Computed values

SiH3 on the (101) face of low-cristobalite SiO2 bearing 4.9 single silanol groups per nm², coverage 0.61 per nm², intact by HSE06-D3//r2SCAN+rVV10 (remark: the same calculation in r2SCAN+rVV10 missed its lab check) => adsorption energy E_ads (negative = exothermic) -0.28 eV
aniline adsorbed on bare monoclinic HfO2(001), coverage 0.95 per nm², intact by RPA+rSE@PBEsol//r2SCAN+rVV10 (remark: not checked against measurements; the surface is metastable, as it has a lower form) => adsorption energy E_ads (negative = exothermic) -1.69 eV